formula	case	theory	remark	heat of reaction ΔH at 298 K [kJ mol⁻¹]
bimolecular gas-phase abstraction step Cl + Al(CH3)3 → Al(CH2)(CH3)2 + HCl	-	PBE0-D3(BJ)//ωB97X-D3(BJ)	-	-23.7
gas-phase reaction MoO2Br2 + SiF(OH)(OSiH3)2 → MoO(OSiF(OSiH3)2)(OH)Br2	second reactant: a molecular model of a silanol beside a fluoride; surface modeled: silica	PW6B95-D3(BJ)//ωB97X-D3(BJ)	not checked against measurements	-30.5